Calculated properties

At the HSE06+D3 level, Sc16In15GaS48 (P1) shows a volume per atom of 22.2 Å³ per atom. At the r2SCAN+rVV10 level, cubic LiMgPdGa (#216) shows a ΔH_f of -0.55 eV/atom. According to hybrid DFT (HSE06), triclinic AgMn16Cr7O32 (#2) has a crystal density of 5.06 g/cm^3 and an energy relative to competing phases of 47 meV per atom. At the DFT (r2SCAN) level, the (112) surface of tetragonal ErCu2Ge2 (#139) shows an electron work function of 4.43 eV. At the DFT (r2SCAN) level, CuGe2As3 (Cc) shows a surface energy of the most stable facet and termination of 0.72 J m-2 and a Φ (lowest-energy face, lowest-energy termination) of 4.77 eV. According to hybrid DFT (HSE06), rhombohedral Sc3VO6 (#148) has a calculated band-gap energy of 2.90 eV. According to DFT (r2SCAN), Ag2CdSiSeS3 (P1) has a ΔH_f of -0.54 eV/atom. At the DFT (r2SCAN) level, the (011) surface of La2NiPtO6 (P21/c) shows a surface energy of 1.37 J m-2. According to HSE06 with spin-orbit coupling, La3SbSe2 (Immm) has a calculated band-gap energy of 0.00 eV. According to r2SCAN+rVV10, orthorhombic K3TaS4 (#62) has a net magnetization of 0.00 Bohr magnetons per atom. At the r2SCAN+rVV10 level, hexagonal LaNiAs (#194) shows a crystal density of 7.43 g/cm^3, an energy relative to competing phases of 36 meV per atom, an E_coh of 5.25 eV/atom and a total density of states (TDOS) at E_F of 0.30 per eV per atom. According to DFT (r2SCAN), hexagonal ErMgAu (#189) has a compression modulus of 81 GPa. According to hybrid DFT (HSE06), tetragonal CdIn2GeN4 (#121) has a calculated band-gap energy of 1.14 eV. According to r2SCAN+rVV10, rhombohedral MgZnTeSe (#160) has a crystal density of 4.51 g/cm^3, an energy relative to competing phases of 36 meV per atom and an E_coh of 3.13 eV/atom. At the r2SCAN+rVV10 level, orthorhombic MgZn2Se3 (#44) shows a net magnetization of 0.00 Bohr magnetons per atom. According to the study of adsorption in HSE06+D4 (starting from r2SCAN+rVV10's structures), the (0001) surface of Mo2Te3Se (P63/mmc) (slab: large) has a CO adsorption energy (HSE06+D4) of -0.13 eV. At the r2SCAN+rVV10 level, Nd3BiTe2 (Cmmm) (remark: 4f moments left out) shows a net magnetization of 0.00 Bohr magnetons per atom. At the DFT (r2SCAN) level, C-type lutetium pyrosilicate shows a crystal density of 6.20 g/cm^3, an energy relative to competing phases of -20 meV per atom and an E_coh of 6.89 eV/atom. As measured, it has a density of 6.23 g/cm³ (thortveitite type, monoclinic). At the DFT (r2SCAN) level, Ti3P-type Ta3Si shows a net magnetization of 0.00 Bohr magnetons per atom. At the r2SCAN+rVV10 level, zinc-blende silver iodide shows a net magnetization of 0.00 Bohr magnetons per atom. At the the study of a defect (r2SCAN, against HSE06's band edges) level, a vacant O site in magnesium oxide shows a defect formation enthalpy at mid-gap E_F under the growth conditions most favourable to the defect of 0.78 eV. According to DFT (r2SCAN), orthorhombic Pd3Sn2P (#36) has a crystal density of 8.91 g/cm^3, an energy relative to competing phases of 42 meV per atom, an E_coh of 4.15 eV/atom and a total density of states (TDOS) at E_F of 0.30 per eV per atom. At the hybrid DFT (HSE06) level, triclinic ReTe8Se7O32 (#1) shows a calculated band-gap energy of 2.62 eV. At the hybrid DFT (HSE06) level, monoclinic K2ThO3 (#15) shows a calculated band-gap energy of 5.26 eV. At the DFT (r2SCAN) level, the (10-11) surface of trigonal CuRu2O6 (#150) shows a surface energy of 1.27 J m-2. According to the study of doping limits (r2SCAN+rVV10, against HSE06's band edges), cubic ZnBe3Te4 (#215) has a depth of the n-type pinning level below the bottom of the conduction band of 0.812 eV and a p-type Fermi-level pinning energy above the valence-band maximum of -0.82 eV. According to DFT (r2SCAN), the (100) surface of HgTe (F-43m) has a surface energy of 0.14 J m-2. According to DFT (r2SCAN), tetragonal Ba3Lu2O6 (#139) has a crystal density of 7.20 g/cm^3, an energy relative to competing phases of 16 meV per atom and an E_coh of 6.16 eV/atom. At the DFT (r2SCAN) level, a neutral vacant O site in triclinic Ba2Ru7O18 (#2) (O-rich conditions) shows a formation energy of 3.06 eV. At the r2SCAN+U level, the (100) surface of Ti2VO5 (C2/c) (on: cation) shows a H2O adsorption energy (ΔE_ads) at a cationic metal or metalloid center of -1.25 eV, a NH3 adsorption energy (ΔE_ads) at a cationic metal or metalloid center of -1.18 eV and an E_ads(H2O) − E_ads(NH3) on a metal or metalloid ion of -0.07 eV. At the DFT (r2SCAN) level, the (100) surface of B2 W0.5Mo0.5 (slab: large) shows a r2SCAN-calculated adsorption energy E_ads for H2O of -0.89 eV and a r2SCAN adsorption energy difference (H2O minus NH3) of 0.225 eV. According to r2SCANh, orthorhombic Mg2CdZn2Se5 (#44) has a volume per atom of 25.2 Å³ per atom.